Q: What does DFT-r2SCAN give for monoclinic YSbF6 (space group Pm)?
A: The hydrostatic piezoelectric coefficient d_h is 11.3 pC/N, the highest piezoelectric charge constant in shear is 43.5 pC/N and the max. thickness-shear k² is 15.2 %.